a-SiO2/a-HfO2 interface with V–Ag oxide interlayer (cation ratio 75:25); r2SCAN (remark: a learned potential made the glass); threshold voltage shift ΔVth: -0.416 V; thickness increase: 3.19 Å; per-cation energy referenced to the corresponding crystalline oxide: -0.321 eV
NdOCl(001)/MgSe2(100); r²SCAN+rVV10; work of separation: 0.215 J m-2; shortest nearest-neighbor distance across the interface: 3.16 Å; interfacial dipole energy: 0.0157 eV
RuTe2(110)/HfSe2(0001), coincidence cell 2; r²SCAN+rVV10; work of separation: 0.209 J m-2; shortest nearest-neighbor distance across the interface: 3.02 Å; interfacial dipole energy: -0.296 eV
CeO2(111)/CaI2(0001) interface; r²SCAN+rVV10 with HSE06 band edges; valence band offset Ev(film) − Ev(substrate): -0.192 eV; conduction band offset Ec(film) − Ec(substrate): -0.994 eV